Computed values

compound  case  functional  remark  ¹⁷O quadrupole coupling C_Q (eQV_zz/h) [MHz]
a-InGaZnO<sub>4</sub> (cooling rate 3 K/ps)  O atom (bonded to 1 In, 1 Ga and 2 Zn; 3.73 Å from the defect) at interstitial H (charge -1; as a hydroxyl; nearest metals Zn at 2.3 Å, Zn at 2.5 Å, In at 2.6 Å, In at 2.6 Å and Ga at 3.0 Å)  HSE06 on r²SCAN geometries  such values missed their lab check; a learned potential made the glass; it may ionize in a larger cell; metals trap two of the electrons, and in HSE06 such forms are almost never as stable as charge +1  -3.81